rhombohedral RbGeH3 (germylrubidium) (R3m) was studied in PET-OMAD-S (machine-learned potential), where its energy of formation equals -0.14 eV per atom.
rhombohedral HfSi3CGe3 (R3m) was studied in MS-PBEl (remark: doubtful: it includes the strain energy of another functional's geometry), where its energy of formation equals 0.05 eV per atom.
Within vdW-DF-cx, RbSrMgIn (F-43m) (remark: doubtful: it includes the strain energy of another functional's geometry) is found to have an energy of formation of -0.04 eV per atom.
hexagonal CsKPdGe2 (cesium potassium palladium germanide) (P-6m2) was studied in LDA, where its energy of formation equals -0.03 eV per atom.